With r2SCAN ΔSCF on r2SCAN+rVV10 geometries, we obtain for a surface Hf atom (bonded to 5 O and N, and to F of the adsorbate; 1.3 Å below the adsorbate-free surface's top heavy atom) beside intact adsorbed SiF4 on aminated (001)-oriented monoclinic HfO2 with surface densities of 3.8 nm⁻² for bridging NH2 and 3.8 nm⁻² for bridging OH (at a coverage of 0.95/nm²) (remark: its lab check passed, but had no case like this; the surface is metastable, as it has a lower form; less sure for a transition metal in a compound) a XPS chemical shift of Hf 4f7/2 from the substrate component of 0.20 eV, a Hf 4f7/2 BE shift from the substrate line (initial-state part only) of 0.01 eV and a final-state relaxation term in BE(Hf 4f7/2) − BE(substrate Hf 4f7/2) of 0.19 eV.